| compound | case | theory | remark | result |
|---|---|---|---|---|
| amino-functionalized HfO₂(001) (monoclinic phase, μ-NH₂ coverage 3.8/nm², μ-OH coverage 3.8/nm²) | reaction O-H* + MoF6 → O-MoF5* + HF, 1.06 nm² of surface per supercell | r2SCAN+rVV10 | not checked against measurements; the slab has a lower form | ΔE_rxn (separated reactants → adsorbed products) -0.96 eV; reaction energy between isolated reactants and isolated products -0.18 eV; gaseous product desorption energy 0.78 eV |
| bare copper(111) | reaction HfCp(OMe)3 → Hf(C5H5)(OMe)2* + OMe* (HfCp(OMe)3 = (cyclopentadienyl)trimethoxohafnium) at a full inhibitor layer of acetylacetone (enol) (bound by Hacac → C5H7O2* + ½ H2; 2.7 per nm²), 1.48 nm² of surface per supercell | r2SCAN+rVV10 | not checked against measurements; a product has no bond to the surface, and might desorb; the inhibitors move aside, over an unknown barrier | ΔE_rxn (separated reactants → adsorbed products) -0.80 eV |
| amorphous SiO₂ with 4.1 OH/nm² | reaction AlH3(NMe3) → AlH3* + NMe3 (AlH3(NMe3) = trihydrido(trimethylamine)aluminium) at a full inhibitor layer of (dimethylamino)trimethylsilane (bound by SiMe3(NMe2) + H* → SiC3H9* + C2H7N; 2.8 per nm²), less one molecule per cell,, 1.45 nm² of surface per supercell | ωB97M-V//r2SCAN+rVV10 | not checked against measurements; one patch of a glass that a learned potential made; the slab has a lower form | reaction energy between isolated reactants and isolated products 0.51 eV |
| NH₂/NH-terminated amorphous Si₃N₄ (4.3 NH₂/nm², 4.3 NH/nm²) | reaction N-H* + Ru(tmm)(CO)3 → N-Ru(CO)3(tmm·H)* (Ru(tmm)(CO)3 = tricarbonyl(trimethylenemethane)ruthenium) at a full inhibitor layer of 1,2-ethanedithiol (bound by ethanedithiol + NH2* → C2H5S2* + NH3; 3.4 per nm²), 1.16 nm² of surface per supercell | rev-vdW-DF2//r2SCAN+rVV10 | not checked against measurements; its edge-sharing tetrahedra may be unusually reactive; one patch of a glass that a learned potential made; the reference layer relaxed to a lower form; the slab has a lower form | ΔE_rxn (separated reactants → adsorbed products) 1.50 eV |
| Ru(0001) at full monolayer H* coverage on fcc sites | reaction Ru(tmm)(CO)3 → Ru(CO)3* + tmm* (Ru(tmm)(CO)3 = tricarbonyl(trimethylenemethane)ruthenium), 1.01 nm² of surface per supercell | RPBE//r2SCAN+rVV10 | not checked against measurements | ΔE_rxn (separated reactants → adsorbed products) 2.58 eV |
| bare cobalt(0001) | reaction HfCp2Me2 → C12H15Hf* + H* (by C-H scission; HfCp2Me2 = bis(cyclopentadienyl)dimethylhafnium), 0.84 nm² of surface per supercell | r2SCAN+rVV10 | not checked against measurements; other bonds change too | ΔE_rxn (separated reactants → adsorbed products) -1.84 eV |
| clean TiN(100) | reaction [C2H5S]* + Ru(tmm)(CO)3 → [C2H5S]Ru(tmm)(CO)2* + CO (Ru(tmm)(CO)3 = tricarbonyl(trimethylenemethane)ruthenium) at a full inhibitor layer of diethyl sulfide (bound by Et2S → C2H5S* + C2H5*; 2.2 per nm²), 1.78 nm² of surface per supercell | r2SCAN+rVV10 | not checked against measurements; other bonds change too | ΔE_rxn (separated reactants → adsorbed products) -0.21 eV |
| bare tungsten(110) | reaction [C3H2N2]H* + MoCl5 → [C3H2N2]MoCl4* + HCl at a full inhibitor layer of imidazole (bound by imidazole → C3H3N2* + ½ H2; 6.1 per nm²), 1.48 nm² of surface per supercell | rev-vdW-DF2//r2SCAN+rVV10 | not checked against measurements | ΔE_rxn (separated reactants → adsorbed products) -1.51 eV; reaction energy between isolated reactants and isolated products -1.02 eV |
| bare Mo(110) | reaction MoO2Cl2 → MoO2Cl2* (between the inhibitors) at a full inhibitor layer of hexanethiol (bound by HexSH → C6H13S* + ½ H2; 5.9 per nm²), 1.54 nm² cell | rev-vdW-DF2//r2SCAN+rVV10 | not checked against measurements; other bonds change too; the inhibitors move aside, over an unknown barrier | ΔE_rxn (separated reactants → adsorbed products) -2.45 eV |
| a-Al₂O₃ with 7.2 F/nm² | reaction Ru(tmm)(CO)3 → Ru(tmm)(CO)2* + CO (Ru(tmm)(CO)3 = tricarbonyl(trimethylenemethane)ruthenium) at a full inhibitor layer of aniline (bound by aniline → aniline*; 0.9 per nm²), 1.11 nm² of surface per supercell | ωB97M-V//r2SCAN+rVV10 | not checked against measurements; one patch of a glass that a learned potential made; the slab has a lower form | ΔE_rxn (separated reactants → adsorbed products) 0.63 eV; reaction energy between isolated reactants and isolated products 0.87 eV |
| H-terminated Ge(100)-(2×1), one H per surface dimer atom | reaction Ge-H* + Hf(NMe2)4 → Ge-NMe2* + HfH(NMe2)3 (Hf(NMe2)4 = tetrakis(dimethylamido)hafnium), 1.28 nm² of surface per supercell | r2SCAN+rVV10 | not checked against measurements | ΔE_rxn (separated reactants → adsorbed products) 0.10 eV; reaction energy between isolated reactants and isolated products 0.81 eV; gaseous product desorption energy 0.71 eV |
| a-MoO₃ with 4.1 OH/nm² (Mo native oxide model) | reaction Ru(EtCp)2 → C14H17Ru* + H* (by C-H scission; Ru(EtCp)2 = bis(ethylcyclopentadienyl)ruthenium) at a full inhibitor layer of ethanol (bound by EtOH + OH* → C2H5O* + H2O; 3.4 per nm²), 1.46 nm² of surface per supercell | HSE06-D3(BJ)//r2SCAN+rVV10 | not checked against measurements; its electronic state is in doubt; may be too low, as electrons probably enter the slab's coarsely sampled conduction band; one patch of a glass that a learned potential made; the reference layer relaxed to a lower form | ΔE_rxn (separated reactants → adsorbed products) -1.30 eV |